Computed values

Within DFT-PBEsol, Co substituting for Si at the coincidence interface of B20 CoSi(001) with Ti-terminated TiN(111) (one antisite atom per 1.15 nm², matched at 6:15 surface cells, rotated by 0°, TiN strained by 1.5% and -2.4%) (remark: not checked against measurements; an idealized interface, with no sites tried inside the TiN; the interface was relaxed in a higher electronic state) is found to have a lowest segregation energy, referenced to a substitutional site in bulk CoSi (negative values favour segregation) of -0.91 eV. Within r2SCAN+rVV10, S substituting for Co at the coincidence interface of B20 CoSi(001) with two sheets of graphene (substituting for Co 1.0 Å from the interface plane, one solute atom per 0.77 nm², matched at 4:15 surface cells, rotated by 15°, graphene strained by 0.8% and -3%) (remark: not checked against measurements; an idealized interface, with no sites tried inside the graphene; may not be fully relaxed; the host has moments that may be an artifact; the interface was relaxed in a higher electronic state; the solute relaxes over 1 Å off that site) is found to have a ΔE_seg from a substitutional site in bulk CoSi (negative = attractive) of -4.40 eV.